Computed values

- BaLaCoRuO6 (P21): r2SCAN+U D_calc 6.95 g/cm3, energy relative to the most stable decomposition products -8 meV atom⁻¹
- SnSe7 (P1, #1): r2SCAN+rVV10 D_calc 4.80 g/cm3, energy relative to the most stable decomposition products 37 meV atom⁻¹, E_coh 2.93 eV atom⁻¹, total DOS at the Fermi energy 0.03 per eV per atom
- Re(NH3)2O(OH)2·2H2O (C2/m, #12): r2SCAN+rVV10 D_calc 3.25 g/cm3, energy relative to the most stable decomposition products 45 meV atom⁻¹, E_coh 3.83 eV atom⁻¹, total DOS at the Fermi energy 0.04 per eV per atom
- Y2Mg4C3Se (P-3m1, #164): DFT (r2SCAN) D_calc 3.77 g/cm3, energy relative to the most stable decomposition products 314 meV atom⁻¹, E_coh 4.30 eV atom⁻¹
- Sn3O2 (P2/m): r2SCAN+rVV10 D_calc 7.13 g/cm3, energy relative to the most stable decomposition products 87 meV atom⁻¹, E_coh 4.30 eV atom⁻¹, total DOS at the Fermi energy 0.19 per eV per atom
- ordered Ba0.5Ca0.5Cl2F8 (I-4, #82): r2SCAN+rVV10 D_calc 3.35 g/cm3, E_coh 2.77 eV atom⁻¹
- V2O5 (C2/m, #12): r2SCAN+U+rVV10 D_calc 3.46 g/cm3 [experiment: V2O5 (shcherbinaite, Pmmn): density = 3.36 g/cm³ (synthetic)]
- Hf3In2Ga (Cmcm, #63): DFT (r2SCAN) D_calc 11.35 g/cm3, energy relative to the most stable decomposition products 78 meV atom⁻¹, E_coh 4.75 eV atom⁻¹, total DOS at the Fermi energy 0.55 per eV per atom
- RhNbF8 (P-1): r2SCAN+rVV10 D_calc 4.33 g/cm3, energy relative to the most stable decomposition products 13 meV atom⁻¹, E_coh 4.70 eV atom⁻¹
- Ti6GaGe (Fm-3m, #225): DFT (r2SCAN) D_calc 5.55 g/cm3, energy relative to the most stable decomposition products 52 meV atom⁻¹, E_coh 4.73 eV atom⁻¹, total DOS at the Fermi energy 0.78 per eV per atom
- BaSeO2(SO4) (P21): DFT (r2SCAN) D_calc 3.66 g/cm3, E_coh 4.52 eV atom⁻¹
- Cu2Zn3O4 (I-42m): DFT (r2SCAN) D_calc 5.88 g/cm3, energy relative to the most stable decomposition products 151 meV atom⁻¹, E_coh 3.73 eV atom⁻¹
- Ta12B2N5 (Cm): DFT (r2SCAN) D_calc 15.29 g/cm3, energy relative to the most stable decomposition products 54 meV atom⁻¹, E_coh 7.89 eV atom⁻¹, total DOS at the Fermi energy 0.30 per eV per atom
- PtWSe3 (P-1, #2): r2SCAN+rVV10 D_calc 9.44 g/cm3, energy relative to the most stable decomposition products 106 meV atom⁻¹, E_coh 4.94 eV atom⁻¹, total DOS at the Fermi energy 0.03 per eV per atom
- W3RhP2 (Imm2): r2SCAN+rVV10 D_calc 13.56 g/cm3, energy relative to the most stable decomposition products 123 meV atom⁻¹, E_coh 6.66 eV atom⁻¹, total DOS at the Fermi energy 0.37 per eV per atom
- Li5Fe3O8 (C222, #21): r2SCAN+U D_calc 4.00 g/cm3, energy relative to the most stable decomposition products -1 meV atom⁻¹
- Sc3N (P-3m1): DFT (r2SCAN) D_calc 3.40 g/cm3, E_coh 5.28 eV atom⁻¹, total DOS at the Fermi energy 0.442 per eV per atom
- Ga5Ge2 (C2/m, #12): DFT (r2SCAN) D_calc 5.10 g/cm3, energy relative to the most stable decomposition products 29 meV atom⁻¹, E_coh 3.11 eV atom⁻¹
- Sr2AlS3 (P2/c, #13): DFT (r2SCAN) D_calc 3.23 g/cm3, energy relative to the most stable decomposition products 313 meV atom⁻¹, E_coh 4.39 eV atom⁻¹
- Ba2Mg3O5 (Pmmn, #59): DFT (r2SCAN) D_calc 5.08 g/cm3, energy relative to the most stable decomposition products 42 meV atom⁻¹, E_coh 5.19 eV atom⁻¹
- BaLaV4As4 (P4/mmm, #123): DFT (r2SCAN) D_calc 6.21 g/cm3, energy relative to the most stable decomposition products 53 meV atom⁻¹, E_coh 4.54 eV atom⁻¹, total DOS at the Fermi energy 0.51 per eV per atom
- Cs4CuGaTe4 (I222): r2SCAN+rVV10 D_calc 4.70 g/cm3, energy relative to the most stable decomposition products 21 meV atom⁻¹, E_coh 3.00 eV atom⁻¹
- Sr3Y2Si3 (Pc): DFT (r2SCAN) D_calc 3.57 g/cm3, energy relative to the most stable decomposition products 33 meV atom⁻¹, E_coh 4.05 eV atom⁻¹, total DOS at the Fermi energy 0.30 per eV per atom
- Be3Al2C3 (R-3m, #166): DFT (r2SCAN) D_calc 2.74 g/cm3, energy relative to the most stable decomposition products 51 meV atom⁻¹, E_coh 5.39 eV atom⁻¹
- CuCd4O5 (P2_1/c, #14): r2SCAN+U D_calc 7.96 g/cm3, energy relative to the most stable decomposition products 56 meV atom⁻¹
- VSbO4Se (P2, #3): r2SCAN+U+rVV10 D_calc 5.16 g/cm3, energy relative to the most stable decomposition products 85 meV atom⁻¹
- Li7MgMn6S7Br7 (P3, #143): r2SCAN+U+rVV10 D_calc 3.03 g/cm3, energy relative to the most stable decomposition products 68 meV atom⁻¹
- TaGe9 (Cmcm, #63): DFT (r2SCAN) D_calc 6.33 g/cm3, energy relative to the most stable decomposition products 59 meV atom⁻¹, E_coh 4.30 eV atom⁻¹, total DOS at the Fermi energy 0.12 per eV per atom
- TiW2O6 (Fdd2): r2SCAN+U D_calc 7.49 g/cm3, energy relative to the most stable decomposition products 137 meV atom⁻¹
- Ag2ZnSb (P-3m1): r2SCAN+rVV10 D_calc 8.45 g/cm3, energy relative to the most stable decomposition products 52 meV atom⁻¹, E_coh 2.69 eV atom⁻¹, total DOS at the Fermi energy 0.23 per eV per atom
- Al2SiO5 (C2, #5): DFT (r2SCAN) D_calc 2.75 g/cm3, energy relative to the most stable decomposition products 244 meV atom⁻¹, E_coh 6.22 eV atom⁻¹ [experiment: Al2SiO5 (andalusite, Pnnm): density = 3.2 g/cm³ (293 K)]
- MnSi2Bi (C2/m, #12): r2SCAN+rVV10 D_calc 7.63 g/cm3, energy relative to the most stable decomposition products 69 meV atom⁻¹, E_coh 4.05 eV atom⁻¹, total DOS at the Fermi energy 0.24 per eV per atom